compound, case, functional, remark, result
O_i point defect near the interface of a-Al2O3 on a-In3GaZn2O8, "0.3 Å into the amorphous Al2O3 from interface 1, bonded to 3 Al at charge 0, bonded to 3 Al + 1 In at charge -2", r2SCAN, one site in one model; the defect moves or rebonds away from this site; the same calculation in HSE06 missed its lab check, 0/-2 trap level above the valence band edge of amorphous In3GaZn2O8 0.95 eV
interstitial Cl near the interface of amorphous HfO2 on amorphous In3GaZn2O8, "0.3 Å into the amorphous In3GaZn2O8 from interface 2, bonded to 1 O + 1 Zn at charge +1, bonded to 2 Hf + 1 Zn at charge -1", HISS, one site in one model; includes a wider rearrangement of the stack; the defect moves or rebonds away from this site; not converged with the cell's size; the same calculation in HSE06 missed its lab check, +1/-1 trap level above the valence band edge of amorphous In3GaZn2O8 2.01 eV